Ge (germanium) in Fd-3m, ordered S-for-Ge substitution (1 per 16 Ge sites), electrically neutral R3m cell of Ge15S, tensile test along [111], fully relaxed apart from the imposed strain by r2SCAN → strain energy at 1% tensile strain 0.7 meV per atom, strain energy at 2.5% tensile strain 4.1 meV per atom, strain energy at 5% tensile strain 15.5 meV per atom, strain energy at 7.5% tensile strain 33.7 meV per atom, strain energy at 10% tensile strain 57.9 meV per atom, strain energy at 12.5% tensile strain 87.3 meV per atom